Task: estimate the rev-vdW-DF2 result for Al(N(CH<sub>3</sub>)<sub>2</sub>)F<sub>2</sub> adsorbed at the (100) face of NiAl with Al termination.
Answer: shortest bond from adsorbate Al to surface Al 2.51 Å, shortest interfacial N–Al bond, adsorbate N to surface Al 2.02 Å, shortest interfacial F–Al bond, adsorbate F to surface Al 1.87 Å, Al-N bond length of the adsorbed species 1.99 Å, r<sub>max</sub>(C–N), adsorbate-internal bonds 1.49 Å and r<sub>max</sub>(Al–F), adsorbate-internal bonds 1.87 Å